ScPtNiCu in Pmmm; HSE06; DOS within ~0.2 eV of E_F 0.178 states/eV per atom; average v_F 5.886 10⁵ m/s
ZrCo3Ge2Si2 in Pm; HSE03+SOC; DOS within ~0.2 eV of E_F 0.449 states/eV per atom
Cu2ZnSi2 (copper zinc silicide) in C2/m, -2% isotropic strain within the (001) plane; HSEsol; DOS within ~0.2 eV of E_F 0.212 states/eV per atom; mean biaxial stress (tension positive) -4.203 GPa
Ti4Ru intermetallic in I4/m; r2SCAN; DOS within ~0.2 eV of E_F 1.256 states/eV per atom
CoNiV2Sb4 (cobalt nickel vanadium antimonide) in P-3m1, -0.75% isotropic strain within the (0001) plane; r2SCAN; DOS within ~0.2 eV of E_F 0.714 states/eV per atom; strain energy per atom 0.930 meV per atom; mean biaxial stress (tension positive) -1.104 GPa
CaGa2Sb (calcium gallium antimonide) in P4/mmm; r2SCAN; DOS within ~0.2 eV of E_F 0.388 states/eV per atom
Ti4FeRh in P4/mmm; MS2; DOS within ~0.2 eV of E_F 0.770 states/eV per atom
NbMnRuGa intermetallic in F-43m; r2SCAN+rVV10; DOS within ~0.2 eV of E_F 1.024 states/eV per atom; average v_F 2.623 10⁵ m/s; spin polarisation near the Fermi level -10.32 %; largest local spin magnetic moment μ_spin 3.544 Bohr magnetons